DFT results

* gas-phase reaction Hf(OiPr)4 + HF → HfF(OiPr)3 + iPrOH: transition-state theory on PBE0-D3(BJ) (remark: not checked against measurements; the reactants first form a complex; the barrier from the reactants' complex may be much higher) lg(k′/s⁻¹) at 200 °C and 100 Pa coreactant partial pressure, pseudo-first-order 6.0, lg(k′/s⁻¹) at 300 °C and 100 Pa coreactant partial pressure, pseudo-first-order 5.2, lg(k′/s⁻¹) at 400 °C and 100 Pa coreactant partial pressure, pseudo-first-order 4.6
* gas-phase reaction Zr(OEt)4 + H2S → Zr(OEt)3(SH) + EtOH: transition-state theory on CCSD(T)//PBE0-D3(BJ) (remark: not checked against measurements; the saddle lies below the separated products; the barrier from the reactants' complex may be much higher) lg(k′/s⁻¹) at 200 °C and 100 Pa coreactant partial pressure, pseudo-first-order 0.5, lg(k′/s⁻¹) at 300 °C and 100 Pa coreactant partial pressure, pseudo-first-order 0.8, lg(k′/s⁻¹) at 400 °C and 100 Pa coreactant partial pressure, pseudo-first-order 1.0
* gas-phase reaction Hf(OtBu)4 + HF → HfF(OtBu)3 + tBuOH: transition-state theory on PBE0-D3(BJ) (remark: not checked against measurements; the saddle lies below the separated products; the reactants first form a complex; the barrier from the reactants' complex may be much higher) lg(k′/s⁻¹) at 200 °C and 100 Pa coreactant partial pressure, pseudo-first-order 5.7, lg(k′/s⁻¹) at 300 °C and 100 Pa coreactant partial pressure, pseudo-first-order 4.8, lg(k′/s⁻¹) at 400 °C and 100 Pa coreactant partial pressure, pseudo-first-order 4.2
* the gas-phase reaction TiF4 + NH3 → TiF3(NH2) + HF: transition-state theory on ωB97M(2)//PBE0-D3(BJ) (remark: not checked against measurements; the saddle lies below the separated products; the barrier from the reactants' complex may be much higher) lg(k′/s⁻¹) at 200 °C and 100 Pa coreactant partial pressure, pseudo-first-order -5.6, lg(k′/s⁻¹) at 300 °C and 100 Pa coreactant partial pressure, pseudo-first-order -4.0, lg(k′/s⁻¹) at 400 °C and 100 Pa coreactant partial pressure, pseudo-first-order -2.9
* gas-phase reaction Ir(C5Me5)(CO)2 + NH3 → Ir(NH2)(CO)2 + C5Me5H: transition-state theory on ωB97M(2)//PBE0-D3(BJ) (remark: not checked against measurements; the saddle lies below the separated products; the barrier from the reactants' complex may be much higher) lg(k′/s⁻¹) at 200 °C and 100 Pa coreactant partial pressure, pseudo-first-order -15.0, lg(k′/s⁻¹) at 300 °C and 100 Pa coreactant partial pressure, pseudo-first-order -12.1, lg(k′/s⁻¹) at 400 °C and 100 Pa coreactant partial pressure, pseudo-first-order -10.0
* gas-phase reaction P(NEt2)3 + H2O → P(NEt2)2(OH) + HNEt2: transition-state theory on r2SCAN-D4//PBE0-D3(BJ) (remark: not checked against measurements; the barrier from the reactants' complex may be much higher) lg(k′/s⁻¹) at 200 °C and 100 Pa coreactant partial pressure, pseudo-first-order -11.0, lg(k′/s⁻¹) at 300 °C and 100 Pa coreactant partial pressure, pseudo-first-order -8.7, lg(k′/s⁻¹) at 400 °C and 100 Pa coreactant partial pressure, pseudo-first-order -7.1
* gas-phase reaction SnMe(NMe2)3 + NH3 → SnMe(NH2)(NMe2)2 + HNMe2: transition-state theory on PBE0-D3(BJ) (remark: not checked against measurements; the barrier from the reactants' complex may be much higher) lg(k′/s⁻¹) at 200 °C and 100 Pa coreactant partial pressure, pseudo-first-order -2.4, lg(k′/s⁻¹) at 300 °C and 100 Pa coreactant partial pressure, pseudo-first-order -1.5, lg(k′/s⁻¹) at 400 °C and 100 Pa coreactant partial pressure, pseudo-first-order -0.9
* the gas-phase reaction GaCp3 + H2O → GaCp2(OH) + CpH: transition-state theory on ωB97M-V//PBE0-D3(BJ) (remark: not checked against measurements; the barrier from the reactants' complex may be much higher) lg(k′/s⁻¹) at 200 °C and 100 Pa coreactant partial pressure, pseudo-first-order 0.4, lg(k′/s⁻¹) at 300 °C and 100 Pa coreactant partial pressure, pseudo-first-order 0.6, lg(k′/s⁻¹) at 400 °C and 100 Pa coreactant partial pressure, pseudo-first-order 0.9
* the gas-phase reaction Bi(OtBu)3 + HF → BiF(OtBu)2 + tBuOH: transition-state theory on r2SCAN-D4//PBE0-D3(BJ) (remark: not checked against measurements; the saddle lies below the separated products; the reactants first form a complex; the barrier from the reactants' complex may be much higher; at the collision or kT/h limit) lg(k′/s⁻¹) at 200 °C and 100 Pa coreactant partial pressure, pseudo-first-order 6.9
* gas-phase reaction RuCp(allyl)(CO) + NH3 → RuCp(NH2)(CO) + propene: transition-state theory on ωB97M-V//PBE0-D3(BJ) (remark: not checked against measurements; the barrier from the reactants' complex may be much higher) lg(k′/s⁻¹) at 200 °C and 100 Pa coreactant partial pressure, pseudo-first-order -9.8, lg(k′/s⁻¹) at 300 °C and 100 Pa coreactant partial pressure, pseudo-first-order -7.6, lg(k′/s⁻¹) at 400 °C and 100 Pa coreactant partial pressure, pseudo-first-order -6.1
* gas-phase reaction SiMe3(NC4H8) + HF → SiMe3F + pyrrolidine, NC4H8: pyrrolidino: transition-state theory on r2SCAN-D4//PBE0-D3(BJ) (remark: not checked against measurements; the barrier from the reactants' complex may be much higher) lg(k′/s⁻¹) at 200 °C and 100 Pa coreactant partial pressure, pseudo-first-order 1.9, lg(k′/s⁻¹) at 300 °C and 100 Pa coreactant partial pressure, pseudo-first-order 1.9, lg(k′/s⁻¹) at 400 °C and 100 Pa coreactant partial pressure, pseudo-first-order 1.9
* gas-phase reaction WCp2H2 + HF → WCpH2F + CpH: transition-state theory on ωB97M-V//PBE0-D3(BJ) (remark: not checked against measurements; the barrier from the reactants' complex may be much higher) lg(k′/s⁻¹) at 200 °C and 100 Pa coreactant partial pressure, pseudo-first-order -14.4, lg(k′/s⁻¹) at 300 °C and 100 Pa coreactant partial pressure, pseudo-first-order -11.4, lg(k′/s⁻¹) at 400 °C and 100 Pa coreactant partial pressure, pseudo-first-order -9.2
* gas-phase reaction Ru(EtCp)2 + NH3 → Ru(EtCp)(NH2) + EtCpH: transition-state theory on r2SCAN-D4//PBE0-D3(BJ) (remark: not checked against measurements; the saddle lies below the separated products; the barrier from the reactants' complex may be much higher) lg(k′/s⁻¹) at 200 °C and 100 Pa coreactant partial pressure, pseudo-first-order -21.1, lg(k′/s⁻¹) at 300 °C and 100 Pa coreactant partial pressure, pseudo-first-order -15.6, lg(k′/s⁻¹) at 400 °C and 100 Pa coreactant partial pressure, pseudo-first-order -12.4
* gas-phase reaction Al(NEt2)3 + H2O → Al(NEt2)2(OH) + HNEt2: transition-state theory on ωB97M-V//PBE0-D3(BJ) (remark: not checked against measurements; the saddle lies below the separated products; the reactants first form a complex; the barrier from the reactants' complex may be much higher) lg(k′/s⁻¹) at 300 °C and 100 Pa coreactant partial pressure, pseudo-first-order 6.5, lg(k′/s⁻¹) at 400 °C and 100 Pa coreactant partial pressure, pseudo-first-order 5.8
* the gas-phase reaction Ru(iPr-amd)2(CO)2 + H2 → RuH(iPr-amd)(CO)2 + HiPr-amd, iPr-amd: N,N'-diisopropylacetamidinato: transition-state theory on PBE0-D3(BJ) (remark: not checked against measurements; oxidative addition wasn't searched) lg(k′/s⁻¹) at 200 °C and 100 Pa coreactant partial pressure, pseudo-first-order -9.2, lg(k′/s⁻¹) at 300 °C and 100 Pa coreactant partial pressure, pseudo-first-order -6.8, lg(k′/s⁻¹) at 400 °C and 100 Pa coreactant partial pressure, pseudo-first-order -5.1
* the gas-phase reaction Mg(NMe2)2 + NH3 → Mg(NH2)(NMe2) + HNMe2: transition-state theory on r2SCAN-D4//PBE0-D3(BJ) (remark: not checked against measurements; the saddle lies below the separated products; the reactants first form a complex; the barrier from the reactants' complex may be much higher; at the collision or kT/h limit) lg(k′/s⁻¹) at 400 °C and 100 Pa coreactant partial pressure, pseudo-first-order 6.9
* gas-phase reaction ZnCl2 + H2O → ZnCl(OH) + HCl: transition-state theory on r2SCAN-D4//ωB97M-V (remark: not checked against measurements; the saddle lies below the separated products; the barrier from the reactants' complex may be much higher) lg(k′/s⁻¹) at 200 °C and 100 Pa coreactant partial pressure, pseudo-first-order -1.7, lg(k′/s⁻¹) at 300 °C and 100 Pa coreactant partial pressure, pseudo-first-order -0.1, lg(k′/s⁻¹) at 400 °C and 100 Pa coreactant partial pressure, pseudo-first-order 0.8
* gas-phase reaction NiF2 + SiH4 → NiHF + SiH3F: transition-state theory on CCSD(T)//PBE0-D3(BJ) (remark: not checked against measurements; the program warned about an electronic state; oxidative addition wasn't searched) lg(k′/s⁻¹) at 200 °C and 100 Pa coreactant partial pressure, pseudo-first-order 4.4, lg(k′/s⁻¹) at 300 °C and 100 Pa coreactant partial pressure, pseudo-first-order 4.3, lg(k′/s⁻¹) at 400 °C and 100 Pa coreactant partial pressure, pseudo-first-order 4.3
* gas-phase reaction B(OtBu)3 + HF → BF(OtBu)2 + tBuOH: transition-state theory on r2SCAN-D4//PBE0-D3(BJ) (remark: not checked against measurements; the barrier from the reactants' complex may be much higher) lg(k′/s⁻¹) at 200 °C and 100 Pa coreactant partial pressure, pseudo-first-order -3.3, lg(k′/s⁻¹) at 300 °C and 100 Pa coreactant partial pressure, pseudo-first-order -2.2, lg(k′/s⁻¹) at 400 °C and 100 Pa coreactant partial pressure, pseudo-first-order -1.5
* the gas-phase reaction SiH2(NHtBu)2 + HF → SiHF(NHtBu)2 + H2: transition-state theory on ωB97M-V//PBE0-D3(BJ) (remark: not checked against measurements; the barrier from the reactants' complex may be much higher) lg(k′/s⁻¹) at 200 °C and 100 Pa coreactant partial pressure, pseudo-first-order -9.2, lg(k′/s⁻¹) at 300 °C and 100 Pa coreactant partial pressure, pseudo-first-order -7.2, lg(k′/s⁻¹) at 400 °C and 100 Pa coreactant partial pressure, pseudo-first-order -5.7
* gas-phase reaction MoCpEt(CO)3 + SiH4 → MoCpH(CO)3 + SiH3Et: transition-state theory on CCSD(T)//PBE0-D3(BJ) (remark: not checked against measurements; oxidative addition wasn't searched) lg(k′/s⁻¹) at 200 °C and 100 Pa coreactant partial pressure, pseudo-first-order -28.0, lg(k′/s⁻¹) at 300 °C and 100 Pa coreactant partial pressure, pseudo-first-order -22.6, lg(k′/s⁻¹) at 400 °C and 100 Pa coreactant partial pressure, pseudo-first-order -18.8
* gas-phase reaction W(OtBu)6 + NH3 → W(NH2)(OtBu)5 + tBuOH: transition-state theory on r2SCAN-D4//PBE0-D3(BJ) (remark: not checked against measurements; the barrier from the reactants' complex may be much higher) lg(k′/s⁻¹) at 200 °C and 100 Pa coreactant partial pressure, pseudo-first-order -19.8, lg(k′/s⁻¹) at 300 °C and 100 Pa coreactant partial pressure, pseudo-first-order -16.2, lg(k′/s⁻¹) at 400 °C and 100 Pa coreactant partial pressure, pseudo-first-order -13.6
* gas-phase reaction Ta(NEt2)5 + HF → TaF(NEt2)4 + HNEt2: transition-state theory on PBE0-D3(BJ) (remark: not checked against measurements; the barrier from the reactants' complex may be much higher) lg(k′/s⁻¹) at 200 °C and 100 Pa coreactant partial pressure, pseudo-first-order 2.0, lg(k′/s⁻¹) at 300 °C and 100 Pa coreactant partial pressure, pseudo-first-order 2.1, lg(k′/s⁻¹) at 400 °C and 100 Pa coreactant partial pressure, pseudo-first-order 2.1
* gas-phase reaction NiCl2 + H2 → NiHCl + HCl: transition-state theory on PBE0-D3(BJ)//ωB97M-V (remark: not checked against measurements; the saddle lies below the separated products; oxidative addition wasn't searched) lg(k′/s⁻¹) at 200 °C and 100 Pa coreactant partial pressure, pseudo-first-order -5.9, lg(k′/s⁻¹) at 300 °C and 100 Pa coreactant partial pressure, pseudo-first-order -3.8, lg(k′/s⁻¹) at 400 °C and 100 Pa coreactant partial pressure, pseudo-first-order -2.4